DD-RSH-CAM gives Au on Ba's site in tetragonal BaTiO3 (space group P4mm) (remark: the perfect host is probably unstable at 0 K; spin-orbit coupling matters here, and is left out; less sure for a partly filled d or f shell; this method missed its lab check) an ε(1+/1−) − E_v of 2.28 eV and an E_c − ε(1+/1−) of 2.03 eV.
HSE predicts that the Y(La)-Hf(La) associate in hexagonal La2O3 (energetically preferred configuration in each charge state) (remark: not checked against measurements) has a ΔE_f (q = -1, E_F = E_VBM) at a hydrostatic volume change ΔV/V_0 = -1.5% of -15 meV, a ΔE_f (q = -1, E_F = E_VBM) at a hydrostatic volume change ΔV/V_0 = +1.5% of -22 meV, a change in defect formation energy at -2% biaxial strain in the (001) plane for charge state -1, with the Fermi level at the VBM of -320 meV, a change in defect formation energy at +2% biaxial strain in the (001) plane for charge state -1, with the Fermi level at the VBM of 31 meV, a strain-induced shift in formation energy for the lowest-energy defect orientation, uniaxial stress along [100], -1% strain, q = -1, E_F = E_VBM of -90 meV and a strain-induced shift in formation energy for the lowest-energy defect orientation, uniaxial stress along [100], +1% strain, q = -1, E_F = E_VBM of -59 meV.
HSE gives the S(N)-Be(B) associate in cubic BN (energetically preferred configuration in each charge state) (remark: not checked against measurements) a lowest principal value of the force dipole tensor at defect charge q = 0 (positive when it dilates the crystal) of 25.0 eV, an intermediate eigenvalue of the elastic dipole tensor in charge state 0 (positive for lattice expansion) of 29.5 eV and a largest principal value of the elastic dipole tensor in charge state 0 (positive for lattice expansion) of 29.5 eV.
HSE06 ΔSCF on r2SCAN+rVV10 geometries predicts that a Si atom (bonded to 2 H, and to O of the surface) of intact adsorbed SiH2 on SiO2(101) (α-cristobalite, OSiMe3: 2.4 nm⁻², OH: 2.4 nm⁻²) (adsorption density 0.61 nm⁻²) (remark: not checked against measurements; one of several forms of this termination; at best metastable, as a reacted form is lower) has a XPS chemical shift of Si 2p3/2 vs. Si bonded to 2 H in SiH2(g) of -3.19 eV.
r²SCAN gives an In atom (bonded to 6 O; 2.48 Å from the defect) at interstitial H (charge -1; as a hydroxyl; nearest metals In at 2.5 Å, In at 2.6 Å, In at 2.7 Å, In at 2.8 Å and In at 2.9 Å) in amorphous In2O3 (remark: such values missed their lab check, which had only other elements; a learned potential made the glass; it may ionize in a larger cell; metals trap two of the electrons, and in HSE06 such forms are almost never as stable as charge +1; includes a lasting rearrangement of the glass) a ¹¹⁵In nuclear quadrupole coupling constant (C_Q) of 130 MHz and a η_Q of 0.56.
r²SCAN gives an added Si atom in a-Ru72B28 (starting positions at the largest voids, after relaxation, mean over sites) (remark: this method missed its lab check; a learned potential made the glass; single hops understate the barrier to diffusion) a lowest single-hop migration barrier of 1.24 eV.
r2SCAN+rVV10 gives sphalerite-type GaN with Sr and Hf occupying 8.33% and 8.33% of the cation sublattice, respectively (fully relaxed, single Ga40Sr4Hf4N48 SQS) an effective coordination number (ECN) of N of 3.7 and an average length of bonds to N of 1.968 Å.
optB86b-vdW on r2SCAN geometries gives Ir on P's site in MoP (space group P-6m2) (remark: not checked against measurements) a solution energy of Ir relative to bulk Ir and bulk P of 3.87 eV.
r²SCAN gives a Ga atom (bonded to 5 O; 3.62 Å from the defect) at an O vacancy (charge +2; the missing O was bonded to 3 Ga; nearest metals Ga at 2.4 Å, Ga at 2.8 Å, Ga at 2.9 Å, Ga at 3.2 Å and Ga at 3.3 Å) in amorphous In-Ga-Zn oxide (In:Ga:Zn = 1:4:1) (remark: such values missed their lab check; a learned potential made the glass; includes a lasting rearrangement of the glass) a NQCC C_Q for Ga-71 of -15.4 MHz and a η_Q of 0.44.
ωB97M-V/C-PCM//B3LYP-D4 gives the aqueous cleavage of the Si-O bond of Si-OH at a corner of the cage Si4O6, whose other corners bear H (a cluster model of SiO2) by water (helped by H3PO4) (plus 3 explicit H2O, etchant conc. 1 M, proceeding associatively) (remark: this method missed its lab check) a relative Gibbs energy of the pre-reactive complex (25 °C, separated reactants as zero) of 15.1 kJ/mol, a ΔG‡(TS1) vs. separated reactants (Si–O formation, 25 °C) of 45.8 kJ/mol, a free-energy difference at 25 °C (first intermediate, an adduct, minus separated reactants) of 37.8 kJ/mol, a Gibbs free energy of the third intermediate (adduct) relative to the separated reactants at 25 °C of 40.3 kJ/mol, a G_rel of the 4th TS (Si–O bond-breaking step, 25 °C, separated reactants as reference) of 46.6 kJ/mol and a ΔG(separated reactants → product complex) at 25 °C of 17.6 kJ/mol.
HSE gives the Zn(Al)-C(O) associate in alpha-Al2O3 (charge +2, spin 1/2, about C1 symmetry, nucleus: Al with 5 O at 1.84 to 1.99 Å and 1 C at 2.18 Å, 2.18 Å from the atom with the most spin) (remark: the isotropic part lacks core polarization) a ²⁷Al isotropic hyperfine coupling constant of 17.5 MHz and a ²⁷Al anisotropic hyperfine constant b (A∥ = a + 2b) of 5.85 MHz.
r²SCAN predicts that an O atom (bonded to 1 In and 2 Ga; 2.73 Å from the defect) at an O vacancy holding two H (charge +2; as one H on metal and a hydroxyl; the missing O was bonded to 1 In and 2 Ga; nearest metals Ga at 1.8 Å, Ga at 2.0 Å, In at 2.6 Å, In at 3.3 Å and In at 3.3 Å) in non-crystalline In-Ga oxide of metal composition In:Ga = 2:1 (remark: not checked against measurements; a learned potential made the glass; includes a lasting rearrangement of the glass; without the cell's charged background, about 0.2 eV higher per unit of positive charge; with the core hole its sign may differ) has an O 1s XPS binding energy shift (initial-state approximation) referenced to the mean of all O sites in the defect-free film of -0.23 eV and an O 1s binding energy shift without final-state effects, relative to the same atom in the absence of the defect of 0.04 eV.
HSE gives the Te(Si)-Te(Si) associate in diamond cubic Si (charge +1, spin 1/2, about C3v symmetry, nucleus: Si with 3 Si at 2.33 to 2.34 Å and 1 Te at 2.57 Å, with the most spin, mean of 3 alike) (remark: probably depends on the cell's size) a spin density integrated over the atom's Voronoi cell of 0.085 electrons, a spin-up minus spin-down s occupation in the atom's PAW sphere of 0.002 electrons and a p-orbital spin population in the atom's PAW sphere of 0.028 electrons.
GGA-PBEsol predicts that Mg_Rh at the Σ3 (111)[1-10] STGB in CsCl-type RhAl (solute coverage of one atom per 0.61 nm²) (remark: not checked against measurements; the fracture surfaces are metastable) has a change in ideal work of separation per segregant atom, Rice-Wang thermodynamic model, segregant remaining at its as-fractured site (negative if embrittling) of -1.14 eV.
harmonic transition-state theory on RPBE//rev-vdW-DF2 gives the reaction Ir(EtCp)(CO)2* → Ir(CO)2* + (EtCp)* on Ir(111) precovered with 5.6 NH per nm² (periodic surface cell of 1.61 square nanometres) (remark: the layer has a lower arrangement that the search missed; the barrier may be too high, as the path starts above the reactants' lowest state; the layer rearranges into a higher form than its reference, and a lower one may exist; the search may have missed a lower arrangement of the layer; no saddle, and the path may rise further; may be too fast, as any rise to the separated fragments isn't counted) a decadic logarithm of the reactive sticking coefficient at 300 °C in the absence of blocking by the layer of -12.6.
PBE0-D3(BJ)/SMD//B3LYP-D4 gives the aqueous reaction SiF3(NHSiF3) + H3PO4 → SiF3(NH2) + SiF3(OP(O)(OH)2) (undissociated molecules at 1 mol/L in pure water, no explicit solvent) (remark: checked against only a few measurements) a change in Gibbs energy on reaction at 25 °C of -26.3 kJ/mol.
HSE06 (partly with r2SCAN force constants) + T-matrix predicts that the point defect Er(Ga) in beta-Ga2O3 (charge-neutral, on the Ga(oct) sublattice) (remark: not checked against measurements) has a lowest phonon resonance frequency (sharp or broad resonance) in the scattering phase shifts of 2.2 THz.
harmonic transition-state theory on rev-vdW-DF2 predicts that the surface step Si3H8* → SiH3SiH2* + SiH3* on Si-terminated tetragonal MoSi2(112) with a preadsorbed (CH3)3CN coverage of 2.4 nm⁻² (periodic surface cell of 1.65 square nanometres) (remark: this method missed its lab check on clean surfaces' barriers; the barrier may be too high, as the path starts above the reactants' lowest state; the layer rearranges into a higher form than its reference, and a lower one may exist; only an estimate, as no saddle converged) has a log₁₀ of the forward rate constant k_f (s⁻¹) at 200 °C of -3.8, a log₁₀ of the forward rate constant k_f (s⁻¹) at 300 °C of -1.1, a log₁₀ of the forward rate constant k_f (s⁻¹) at 400 °C of 0.8, a base-10 logarithm of the per-site reverse rate constant in s⁻¹ at 300 °C and unit coverages of -4.3 and a decadic logarithm of the reactive sticking coefficient at 300 °C in the absence of blocking by the layer of -14.4.
PBEsol on rescaled r2SCAN geometries gives a free-standing [110] nanowire (d = 0.93 nm) of AlTi (space group P4/mmm, No. 123) (indices of the four-atom cell, 12 atoms per repeat (Al6Ti6), 300 K, axial current) (remark: not checked against measurements; a lower magnetic state may have been missed) a ballistic Landauer conductance of 4.59 G₀, a G_ballistic/A of 0.525 ×10¹⁵ S/m², a Sharvin conductance per unit area relative to the bulk value of 0.592, a fraction of bulk conductivity at the same constant scattering time of 0.283 and a relative contribution of the higher-conductance spin channel to the ballistic conductance of 50 %.
r2SCAN+rVV10 gives the etch step (*Ge)(*GeH)2Ge(OH) + H2O(g) + H2O(g) → (*GeH)2Ge(OH)2 + *GeH + H2O(g) (H2O breaking the Ge-Ge back bond, with a second H2O as the proton's relay) on H-covered Ge(110) with one adatom bound to each topmost Ge (lateral cell size: 1.36 nm²) a Δμ_⊥ per cell (outward positive, post-step minus pre-step surface, any gas product gone) of -0.07 e Å.
r²SCAN predicts that the Mg(Hf)-C(O) associate in ordered Hf0.5Zr0.5O2 (space group Pc, No. 7) (polar orthorhombic phase, Hf and Zr in alternate (001) planes, charge -2, at a 3-fold site of O, C1 symmetry, local vibrational mode: the only one, mainly a stretch of O-C) (remark: its lab check passed, but had no case like this) has a harmonic wavenumber of 834 cm^-1, a harmonic LVM frequency (defect carbon as ¹³C instead of ¹²C) of 813 cm^-1 and a harmonic vibrational frequency with ¹⁸O substituted for ¹⁶O at an O site 1.52 Å from the defect C atom of 823 cm^-1.
PBEsol on HSE06 geometries predicts that the Zn(Sn)-Nb(Sn) associate in cassiterite (O2Sn) (charge +1, spin 1, about C1 symmetry, nucleus: O with 2 Sn at 2.20 to 2.21 Å and 1 Zn at 2.22 Å, 2.88 Å from the atom with the most spin) (remark: not a gapped ground state in this method) has an isotropic hyperfine interaction with the oxygen-17 nucleus of -10.3 MHz, an anisotropic ¹⁷O hyperfine coupling constant b (A∥ = a + 2b) of -37.0 MHz, an e²qQ/h for ¹⁷O of -4.36 MHz and a spin density integrated over the atom's Voronoi cell of 0.562 electrons.
r2SCAN ΔSCF on r2SCAN+rVV10 geometries gives a C atom (bonded to O and 2 C, and to W of the surface; one of 2 alike) of intact adsorbed hexafluoroacetylacetone (enol) on clean W(110) surface (adsorption density 0.88 nm⁻²) (remark: not checked against measurements) a core-level C 1s binding-energy shift (relative to C bonded to O and 2 C in gaseous Hhfac, a mean over 2 such atoms, after adding the adsorbate-free surface's work function) of -3.89 eV, an initial-state part of the C 1s shift (relative to C bonded to O and 2 C in gaseous Hhfac, a mean over 2 such atoms, after adding the adsorbate-free surface's work function) of -0.85 eV and a final-state (screening) part of the C 1s shift (relative to C bonded to O and 2 C in gaseous Hhfac, a mean over 2 such atoms, after adding the adsorbate-free surface's work function) of -3.04 eV.
optB88-vdW//rev-vdW-DF2 gives the reaction Ni(CH2CHCH2)(Cp)* → Ni(cyclo[CCHCHCHCH])(CH2CHCH2)* + H* on Ni/Si-terminated NiSi(111) precovered with 2.6 H per nm² (1.16 nm² cell) (remark: the same calculation in rev-vdW-DF2 missed its lab check on clean surfaces' barriers; the layer rearranges into a higher form than its reference, and a lower one may exist; any barrier to entering the layer is left out) a TS energy vs. gas-phase reactant of -0.33 eV.